## BaTa2V2O11 (R-3m)
r²SCAN shifted to the HSE06 gap results
real part of the refractive index at 589 nm with the electric field perpendicular to c: 2.06
refractive index at 589 nm for light polarized along c: 2.07